- Al3BP4 in R3m: SCAN reciprocal of the direction-averaged inverse hole effective mass 0.362 m₀
- SnSi3CGe3 in Cm, biaxially strained by -2.25% in the (001) plane, cell otherwise fixed: GGA-PBE (remark: doubtful: the gap is so narrow that the bands may be inverted) reciprocal of the direction-averaged inverse hole effective mass 0.196 m₀
- ZnCdMgTe3 in P3m1: r²SCAN reciprocal of the direction-averaged inverse hole effective mass 0.284 m₀
- WSnO5 in Pm: GGA-PBE reciprocal of the direction-averaged inverse hole effective mass 2.117 m₀